formula; space group; theory; computed lowest direct band-to-band transition energy minus band gap in DD-RSH-CAM [eV]
Ca4Al2Si2O11; Cc; DD-RSH-CAM; 0.01
Zn5Te4Se; Imm2; DD-RSH-CAM with spin-orbit coupling; 0.00
Ca5Ga6O14; Cmc21; DD-RSH-CAM with spin-orbit coupling; 0.00